crystal, space group, system, functional, remark, result
beta-Ga2O3, C2/m, "Mg on Ga's site next to a vacancy of Ga, on the Ga site with 4 O neighbours at a mean 1.84 Å and the Ga site with 6 O neighbours at a mean 2.00 Å, net spin 2 μB at charge -2 and 1 μB at charge -3, in a metastable form at charge -2", HISS, the pair isn't bound at some charges; an unsure charge correction; its two charges lie on unlike sites; such values missed their lab check, vertical emission energy if radiative (electron capture at charge -2) 1.37 eV; vertical photoionization energy (electron release from charge -3) 4.41 eV
HZO, Pc, "complex formed by a H interstitial defect and Mg replacing Hf, overall spin moment 1 μB when the defect charge is 0, 0 μB when it is -1, metastable arrangement when it is 0", DD-r²SCAN, one charge is never the lowest (negative U); such values missed their lab check, vertical emission energy if radiative (electron capture at charge 0) 3.44 eV